Computed values

Compound  Space group  Theory  Result
TiNiPdZn  I-4m2  r2SCAN  nearest-neighbour Ni–Zn distance 2.64 Å; nearest-neighbour Ti–Ni distance 2.64 Å; nearest-neighbour Ti–Pd distance 2.64 Å
CsK2In3F12  R-3m  r2SCAN  K quadrupolar coupling constant CQ (absolute value) 1.70 MHz; highest-frequency K NQR line 0.849 MHz; Vzz(In) -13.1 ×10²¹ V/m²; quadrupole asymmetry parameter for indium 0.00; In quadrupolar coupling constant CQ (absolute value) 244 MHz; highest-frequency In NQR line 40.6 MHz
AgSnBr3  P21/m  r2SCAN+rVV10 shifted to the HSE06 gap  index of refraction at 3° to the a-axis for a wavelength of 589 nm 2.37; n (E ∥ b, λ = 589 nm) 2.43; refractive index at 589 nm for light polarized nearly perpendicular to the ab plane 2.46
TlY(CO3)2  C2/c  r2SCAN shifted to the HSE06 gap  refractive index at 20° from [001] at a wavelength of 589 nm 1.75; n (E ∥ b, λ = 589 nm) 1.84; index of refraction at 41° to the a-axis for a wavelength of 589 nm 1.88
Na6InBr8  Fm-3m  r2SCAN+rVV10  hull distance 40 meV per atom; cohesion energy 3.00 eV/atom; mass density 3.61 g/cc
intermetallic CePdSn  Pnma  r2SCAN  bare intraband plasma frequency ħω_p 2.10 eV; lowest principal unscreened plasma frequency 1.90 eV; lowest-energy plasmon 13.01 eV; fraction of incident sunlight absorbed by an opaque specimen 50 %; visible transmittance T_vis at a film thickness of 10 nm 31 %; spectral width of the hyperbolic regime 0.00 eV
Ba2BiMnO6  Fm-3m  r2SCAN+U  optical reflectivity R at 450 nm 17 %; optical reflectivity R at 550 nm 28 %; optical reflectivity R at 633 nm 29 %; optical reflectivity R at 650 nm 27 %
lanthanum iridium antimonide La5Ir2Sb  I4/mcm  r2SCAN  mean Bader charge on lanthanum atoms 1.20 e; mean Bader charge on iridium atoms -2.09 e; mean Bader charge on antimony atoms -1.80 e
copper iron fluoride Cu2FeF6  P21/c  r2SCAN+U  Pugh's ratio B/G 2.17; longitudinal wave velocity 4.38 km/s; transverse acoustic velocity 2.34 km/s; mean sound velocity vm 2.61 km/s; TD 337 K; κL,min 0.95 W/mK
yttrium cobalt iridium phosphide Y2Co3IrP4  P-4m2  r2SCAN  elastic stiffness C11 276 GPa; elastic stiffness C12 97.5 GPa; elastic stiffness C13 120 GPa; elastic stiffness C33 329 GPa; elastic stiffness C44 106 GPa; elastic stiffness C66 86.1 GPa
yttrium scandium sulfide YSc3S6  P21/m  r2SCAN  elastic stiffness C44 47.6 GPa; elastic stiffness C55 42.1 GPa; elastic stiffness C66 31.9 GPa; elastic stiffness C15 10.5 GPa; elastic stiffness C25 -1.0 GPa; elastic stiffness C35 -8.1 GPa
C13H6O4S5  Cm  r2SCAN+rVV10  m*_DOS (electrons) 5.2 m_e; effective density of states for electrons at T = 300 K 3e+20 cm^-3; gap to the next-higher conduction band 0.07 eV; valence-band hole effective mass 4.4 m_e; hole DOS mass mdh 7.4 m_e; effective density of states in the valence band at 300 K 5e+20 cm^-3